Computed values

1. WMoS2Se2, sheet: LDA (remark: doubtful) ionization potential 6.2 eV
2. MgBeSn2As4 (No. 82), (100) slab, t_film = 8.7 Å: HSE06 ionization potential 4.8 eV
3. YScAl2N4 (No. 160), (11-20) slab, t_film = 7.8 Å: r2SCAN+SOC ionization potential 3.6 eV
4. Ga2AlAs3 (No. 9), (010) slab, t_film = 10.4 Å: HISS+SOC ionization potential 5.7 eV